Computed values

The (110) facet of cubic Ba2ZrTiO6 (Fm-3m) (terminated by 2 O over Ba2ZrTiO2, from the bulk band edges) was studied in HSE06, where its electron affinity equals 3.33 eV.